## reaction Hf(cyclo[CCHCHCHCH])(Cp)* → Hf(Cp)* + cyclo[CCHCHCHCH]* on Si-terminated HfSi(210) (axes b < c < a)
optB88-vdW//rev-vdW-DF2 results
remark: this method puts whole depositions too far uphill
reaction energy at infinite separation of the adsorbed species: 0.29 eV

## the transition state of the gas-phase abstraction Hf(CH3O)4 + O → Hf(CH3O)3(HCHO) + OH, triplet path
ωB97X-D3(BJ) results
magnitude of ν_imag: 357 1/cm
d(Hf–O) of the additional bond between the reactants: 2.48 angstrom
Hf-O MBO (additional reactant–reactant bond): 0.20
sum of Hirshfeld atomic charges Σq over the fragment from reactant 1: -0.03 e
spin density summed over the first reactant's atoms: 0.35